DFT results

Task: estimate the derived from HSE06, and from the study of a defect (r2SCAN, against HSE06's band edges, with one trapped carrier's self-interaction removed), and from the study of a defect (r2SCAN, against HSE06's band edges) result for H in an interstitial position in BaTi₂O₅ (space group C2, no. 5).
Answer: formation energy of H⁺ with the Fermi level at the H donor level 1.39 eV

Q: What does derived from HSE06, and from the study of a defect (r2SCAN, against HSE06's band edges) give for H in an interstitial position in GaHf₂TaO₈ (space group Imm2, no. 44)?
A: The formation energy of H⁺ with the Fermi level at the H donor level is 1.92 eV.

Q: What does derived from HSE06, and from a hydrogen-like model (on r2SCAN's band mass), and from the study of a defect (r2SCAN, against HSE06's band edges) give for H in an interstitial position in InAlO₃ (space group Pna2₁, no. 33)?
A: The formation energy of H⁺ with the Fermi level at the H donor level is 1.55 eV.

Task: estimate the derived from HSE06, and from the study of a defect (r2SCAN, against HSE06's band edges) result for H in an interstitial position in monazite-type NdVO₄ (remark: 4f levels left out).
Answer: formation energy of H⁺ with the Fermi level at the H donor level 1.42 eV

Q: What does derived from HSE06, and from the study of a defect (r2SCAN, against HSE06's band edges) give for H in an interstitial position in Tm₂BeO₄ (space group Pnma, no. 62) (remark: 4f levels left out)?
A: The formation energy of H⁺ with the Fermi level at the H donor level is 1.55 eV.

Q: What does derived from HSE06, and from the study of a defect (r2SCAN, against HSE06's band edges) give for H in an interstitial position in TiSi₅O₁₂ (space group C2, no. 5)?
A: The formation energy of H⁺ with the Fermi level at the H donor level is 2.21 eV.

Task: estimate the derived from HSE06, and from the study of a defect (r2SCAN, against HSE06's band edges) result for H in an interstitial position in KErSi₂O₆ (space group C2/c, no. 15) (remark: 4f levels left out).
Answer: formation energy of H⁺ with the Fermi level at the H donor level 2.49 eV

Task: estimate the derived from HSE06, and from the study of a defect (r2SCAN, against HSE06's band edges) result for interstitial H in BeGa2O4 (space group R-3).
Answer: formation energy of H⁺ with the Fermi level at the H donor level 2.10 eV

Q: What does derived from HSE06, and from the study of a defect (r2SCAN, against HSE06's band edges) give for H in an interstitial position in BaLa₂O₄ (space group Fd3̄m, no. 227)?
A: The formation energy of H⁺ with the Fermi level at the H donor level is 1.63 eV.

Q: What does derived from HSE06, and from a hydrogen-like model (on r2SCAN's band mass), and from the study of a defect (r2SCAN, against HSE06's band edges) give for H in an interstitial position in orthorhombic perovskite CaTiO₃?
A: The formation energy of H⁺ with the Fermi level at the H donor level is 2.17 eV.

Task: estimate the derived from HSE06, and from the study of a defect (r2SCAN, against HSE06's band edges, with one trapped carrier's self-interaction removed), and from the study of a defect (r2SCAN, against HSE06's band edges) result for H in an interstitial position in P₃O₆N (space group P6̄2c, no. 190).
Answer: formation energy of H⁺ with the Fermi level at the H donor level 1.35 eV

Task: estimate the derived from HSE06, and from the study of a defect (r2SCAN, against HSE06's band edges) result for H in an interstitial position in Ca₂Sc₂O₅ (space group Cmcm, no. 63).
Answer: formation energy of H⁺ with the Fermi level at the H donor level 1.93 eV